When AlSiO3 (P-31m) is calculated with HSE, the formation energy from the elements is -2.81 eV atom⁻¹.
We ran r²SCAN on aluminium sulfide (I4_1md, tetragonal) and found that its formation energy from the elements is -1.24 eV atom⁻¹. When Al2S3 (P61) is measured, the formation enthalpy is -724 kJ/mol (single crystal, 298 K).
We ran MS-PBEl on Fe5CoAl6 (Cmmm) (remark: doubtful: it includes the strain energy of another functional's geometry) and found that its formation energy from the elements is -0.37 eV atom⁻¹.
We ran GGA-PBEsol on GeMg2O6Si (Cc, monoclinic) and found that its formation energy from the elements is -2.58 eV atom⁻¹.
We ran PET-OMat-S (machine-learned potential) on YScS3 (Cmcm) and found that its formation energy from the elements is -2.01 eV atom⁻¹.
When GeSb4SnTe8 (Pm, monoclinic) is calculated with LDA (remark: doubtful: it includes the strain energy of another functional's geometry), the formation energy from the elements is -0.08 eV atom⁻¹.
We ran SevenNet-l3i5 (machine-learned potential) on As4CdCs2P2Zn7 (Fmm2, orthorhombic) and found that its formation energy from the elements is -0.30 eV atom⁻¹.
When Ag6Pd2Ru (Immm, orthorhombic) is calculated with TM (remark: doubtful: it includes the strain energy of another functional's geometry), the formation energy from the elements is 0.19 eV atom⁻¹.
We ran PET-OMat-S (machine-learned potential) on Hf3Ni2Si4 (C2/m, monoclinic) and found that its formation energy from the elements is -0.77 eV atom⁻¹.
We ran LDA on AsCaMg2P (Cmmm, orthorhombic) (remark: doubtful: it includes the strain energy of another functional's geometry) and found that its formation energy from the elements is -0.77 eV atom⁻¹.
We ran r²SCAN on thallium aluminum molybdate (P-3m1, trigonal) and found that its formation energy from the elements is -2.25 eV atom⁻¹.
We ran GGA-PBEsol on BS5Y6 (C2/m, monoclinic) and found that its formation energy from the elements is -1.91 eV atom⁻¹.
When As4Ca3In2 (C2/m, monoclinic) is calculated with PET-OMat-S (machine-learned potential), the formation energy from the elements is -0.78 eV atom⁻¹.
We ran r²SCAN on Os2U (P6_3/mmc, hexagonal) and found that its formation energy from the elements is -0.10 eV atom⁻¹.
When Al9Ti2W (Fmmm, orthorhombic) is calculated with GGA-PBEsol, the formation energy from the elements is -0.34 eV atom⁻¹.
When Ga2HgS2Se2 (C2, monoclinic) is calculated with vdW-DF3-opt2, the formation energy from the elements is -0.55 eV atom⁻¹.
When YNiAlGa (Cmc21) is calculated with GGA-PBEsol, the formation energy from the elements is -0.68 eV atom⁻¹.
We ran r²SCAN on a sheet of MoSeTe (Pnnm) (1 layer) (remark: doubtful: it includes the strain energy of another functional's geometry) and found that its formation energy from the elements is -0.49 eV atom⁻¹.
We ran PET-OMat-S (machine-learned potential) on CrGaRuV (F-43m, cubic) and found that its formation energy from the elements is -0.23 eV atom⁻¹.
When Cd6SnO8 (Fm-3m) is calculated with HSE, the formation energy from the elements is -1.20 eV atom⁻¹.
When AlPd2ScSr (I-4m2, tetragonal) is calculated with GGA-PBEsol, the formation energy from the elements is -0.70 eV atom⁻¹.
When CdCs2GeOS3 (P1, triclinic) is calculated with PBEsol+D3(BJ) (remark: doubtful: it includes the strain energy of another functional's geometry), the formation energy from the elements is -1.19 eV atom⁻¹.
We ran BEEF-vdW on a sheet of BiIn2Sb3Te9 (Cm) (1 layer) (remark: doubtful: it includes the strain energy of another functional's geometry) and found that its formation energy from the elements is -0.12 eV atom⁻¹.
When AgTiVZr3 (I4/mmm, tetragonal) is calculated with SevenNet-0 (machine-learned potential), the formation energy from the elements is 0.01 eV atom⁻¹.
When ordered WGe0.8Si1.2 (I4mm, tetragonal) is calculated with GGA-PBEsol, the formation energy from the elements is -0.26 eV atom⁻¹.
We ran GGA-PBEsol on Rh2NiGe (Fm-3m) and found that its formation energy from the elements is -0.32 eV atom⁻¹.
We ran MACE-MPA-0 (machine-learned potential) on Al4NiPtRu2 (P4mm, tetragonal) and found that its formation energy from the elements is -0.77 eV atom⁻¹.
We ran GGA-PBEsol on Al2HfPd3 (P-3m1, trigonal) and found that its formation energy from the elements is -0.83 eV atom⁻¹.
We ran r²SCAN+D3(BJ) on a nanosheet of S8Se2Sn4Ti (C2/m, monoclinic) (1L nanosheet) and found that its formation energy from the elements is -0.64 eV atom⁻¹.
We ran TM on MnScSi (P4/nmm, tetragonal) (remark: doubtful: it includes the strain energy of another functional's geometry) and found that its formation energy from the elements is -0.71 eV atom⁻¹.
When As4NiPd2PtY4 (Pm, monoclinic) is calculated with r²SCAN-L (remark: doubtful: it includes the strain energy of another functional's geometry), the formation energy from the elements is -1.17 eV atom⁻¹.
We ran PET-OMat-S (machine-learned potential) on CoPdNi2 (P4/mmm) and found that its formation energy from the elements is 0.02 eV atom⁻¹.